Simulation summary

- α-cristobalite SiO2(101) with 4.9 single silanols per nm², etch step (*O)SiF3 + ClF3(g) → *OClF2 + SiF4(g) (ClF3 breaking the last Si-O back bond; once the site has reacted with 2 HF), 1.63 nm² cell: r2SCAN+rVV10 length of the new O-Cl bond in the product 1.79 Å